Simulation summary

1. intermetallic Re₅In [Cmmm]: WC density of states within about 0.2 eV of the Fermi energy 0.991 states/eV per atom